Task: estimate the r2SCAN+SOC result for orthorhombic TiCrRu₅Ir [Amm2, #38] (external pressure of 8 GPa).
Answer: volume 13.3 Å³/atom

Q: What does HSE06 give for monoclinic HgZn₃S₄ [Cm, #8] (external pressure of 0.5 GPa)?
A: The lattice constant a is 14.50 Å, the lattice constant b is 3.898 Å, the lattice constant c is 6.780 Å, the density is 5.135 g/cm³, the mean distance to the nearest neighbour is 2.369 Å and the shortest distance from Hg to its first shell of neighbours is 2.505 Å.

Q: What does r2SCAN-L give for trigonal ZrSn₂Se₄Te₂ [P3m1, #156] ((0001) biaxial strain, ε∥ = +1.5%, ε⊥ = 0)?
A: The density of states within about 0.2 eV of the Fermi level is 0.106 states/eV per atom.

Q: What does HSE06 give for PbSi3O8 [P2/m]?
A: The calculated band gap is 2.92 eV.